First-principles data

Formula	Symmetry	Case	Method	Remark	Result
C13H11ClCuN3	Cmc21	oxygen at the chlorine position	HSE06	further charges may be stable	(0/-1) defect level above the top of the valence band 2.06 eV; (0/-1) defect level below the bottom of the conduction band 0.41 eV
Ni3Zn2O8	C2/m	(110)-oriented surface, terminated by O over O and Zn, from the bulk band edges	r2SCAN+U	-	ionization potential (IP) 7.28 eV
orthorhombic InLaO3	Pnma	neutral oxygen vacancy, under oxygen-rich conditions, 8d position at fractional coordinates 0.2, 0.56, 0.7	r2SCAN	-	E_f (unrelaxed) 5.33 eV; variation of the total magnetic moment 0.0 μB
Al4Y2Sr6O15	C2	(001)-oriented surface, terminated by half a layer of Sr over O	r2SCAN	-	E_SS − E_V (filled surface states) 1.08 eV; depth of empty surface states below the conduction band minimum 1.81 eV; direction-averaged surface stress (tensile positive) -0.8 N/m
VZn2N3	Cmc21	holmium at the zinc position	HSE06	further charges may be stable; 4f levels left out	(+1/0) defect level above the top of the valence band 2.27 eV; (+1/0) defect level below the bottom of the conduction band 0.08 eV
coesite (SiO2)	C2/c	sulfur at the oxygen position, 8f lattice site located at 0.21, 0.46, 0.98	r2SCAN with HSE06 band edges	-	emission linewidth at 300 K for electron capture by the +1 charge state 0.78 eV
Cs3LiTi7O16	P1	interstitial H, in the growth that favours it most	r2SCAN with HSE06 band edges	-	formation energy E_f of the defect with charge +1 for a Fermi level at the top of the valence band -2.46 eV; formation energy E_f of the defect with charge 0 for a Fermi level at the top of the valence band 1.28 eV; formation energy E_f of the defect with charge -1 for a Fermi level at the top of the valence band 5.42 eV
Mn3B4	Immm	dilute Cu solute	r2SCAN	it replaces Mn; with a chemical potential of -0.86 eV for the replaced atom	enthalpy of solution from the pure element 1.07 eV
CdSc2Se4	Fd-3m	Sc vacancy, in the growth that favours it most	r2SCAN+rVV10 with HSE06 band edges	further charges may be stable	E_form (E_F at midgap) 2.73 eV
TlSe-type InGaTe2	I4/mcm	-	r2SCAN+rVV10	-	minimum Ga–Te interatomic distance 2.65 angstrom; smallest indium–indium separation d_min 3.37 angstrom
β-Si3N4	-	manganese interstitial	r2SCAN with HSE06 band edges	-	emission linewidth at 300 K for electron capture by the +2 charge state 0.54 eV
VTa9O25	I-4	vanadium self-interstitial	r2SCAN with HSE06 band edges	further charges may be stable	emission linewidth at 300 K for electron capture by the +4 charge state 0.74 eV